oxygen at an interstitial site near the junction of monoclinic-phase HfO2(001) and amorphous SiO2, 2.2 Å into the monoclinic HfO2 from interface 1, bonded to 2 Hf + 1 O at charge +2, bonded to 2 Hf + 1 Si at charge -2 | HSE (remark: one site in one model; the defect moves or rebonds away from this site; its depth differs with its charge; this method missed its lab check; includes rebonding) | vertical level above valence band of monoclinic HfO2 (charge +1 to 0) 4.16 eV | relaxation energy after the vertical transition (charge +1 to 0) 2.24 eV | mass-weighted displacement ΔQ between the charge states (+1/0) 20.6 amu^½ Å